First-principles data

Compound & Theory & Remark & Result \\
\hline
Σ7 (0001) twist grain boundary in hcp Re & DFT-r2SCAN & not checked against measurements; the work of separation may be too high; may not be converged & work of separation, W_sep 4.68 J/m^2 \\
Bi⁺ + F + 2e⁻ channel of gas-phase BiF electron ionization & r²SCAN-D4//ωB97X-D3(BJ) & not checked against measurements; an atom's spin-orbit lowering may be too small & Eth (thermochemical, 0 K) 11.46 eV \\